Computed values

| formula | space group | system | experiment | theory | result |
|---|---|---|---|---|---|
| K<sub>6</sub>Pt<sub>2</sub>(HSO<sub>3</sub>)(HSeO<sub>3</sub>)(SO<sub>3</sub>)<sub>2</sub>Cl<sub>4</sub> | P1 | - | - | r²SCAN | density ρ 3.34 g/cm3; formation energy with respect to competing phases 110 meV per atom; crystal binding energy relative to isolated atoms 3.92 eV atom⁻¹ |
| Ba<sub>4</sub>Cu<sub>3</sub>ScO<sub>9</sub> | Pm-3n | - | - | r²SCAN+U | density ρ 6.14 g/cm3; formation energy with respect to competing phases -6 meV per atom; N(E<sub>F</sub>) 0.13 per eV per atom |
| AgSbO<sub>3</sub> | Pnn2 | - | - | r²SCAN | density ρ 6.74 g/cm3; formation energy with respect to competing phases 49 meV per atom |
| HgCd4ZnTe2Se4 | P1 | - | - | r²SCAN+rVV10 | density ρ 6.07 g/cm3; crystal binding energy relative to isolated atoms 2.55 eV atom⁻¹ |
| Sc<sub>2</sub>HfO<sub>5</sub> | Cmcm | - | - | r²SCAN | density ρ 5.40 g/cm3; formation energy with respect to competing phases 17 meV per atom; crystal binding energy relative to isolated atoms 7.40 eV atom⁻¹ |
| (AsF<sub>5</sub>)<sub>15</sub>(PF<sub>5</sub>) | P-6m2 | - | - | rev-vdW-DF2 | density ρ 3.07 g/cm3; formation energy with respect to competing phases 0 meV per atom |
| Hf<sub>2</sub>(CN<sub>2</sub>)N<sub>2</sub> | P-3m1 | - | - | r²SCAN | density ρ 8.21 g/cm3; formation energy with respect to competing phases -41 meV per atom; crystal binding energy relative to isolated atoms 6.94 eV atom⁻¹ |
| Sr<sub>3</sub>Ni<sub>4</sub> | P-3m1 | - | - | r²SCAN+rVV10 | density ρ 4.60 g/cm3; formation energy with respect to competing phases 3 meV per atom; crystal binding energy relative to isolated atoms 3.66 eV atom⁻¹; N(E<sub>F</sub>) 0.59 per eV per atom |
| Ta<sub>14</sub>HgTe<sub>2</sub>Se<sub>2</sub> | P-4m2 | - | - | r²SCAN | density ρ 12.51 g/cm3; formation energy with respect to competing phases 19 meV per atom; crystal binding energy relative to isolated atoms 6.63 eV atom⁻¹; N(E<sub>F</sub>) 0.62 per eV per atom |
| Bi<sub>6</sub>Ti<sub>4</sub>O<sub>17</sub> | P1 | - | - | r²SCAN | density ρ 7.80 g/cm3; formation energy with respect to competing phases 23 meV per atom; crystal binding energy relative to isolated atoms 5.18 eV atom⁻¹ |
| CeSi<sub>2</sub> | I4<sub>1</sub>/amd | non-spin-polarized | CeSi2 (I41/amd): density 5.45 g/cm³ (X-ray density) | r²SCAN | density ρ 5.50 g/cm3; crystal binding energy relative to isolated atoms 5.09 eV atom⁻¹; N(E<sub>F</sub>) 1.465 per eV per atom |
| Hf<sub>2</sub>TiO<sub>6</sub> | P-1 | - | - | r²SCAN | density ρ 7.02 g/cm3; formation energy with respect to competing phases 37 meV per atom; crystal binding energy relative to isolated atoms 7.43 eV atom⁻¹ |